First-principles data

α-cristobalite SiO2(101) slab bearing 4.9 single silanols (≡Si-OH) per square nanometer of surface, band of the antisymmetric Si-O stretch of O bonded to two Si (one mode per cell) at the reacting site before the step O-SiMe3* + InMe3 → O-InMe2* + SiMe4 (earlier: SiMe3(NMe2) binds at O-H and loses NMe2 as HNMe2), cell area 1.6 nm²
functional: rev-vdW-DF2
remark: such values missed their lab check in r2SCAN+rVV10
band position (harmonic approximation): 1042 cm^-1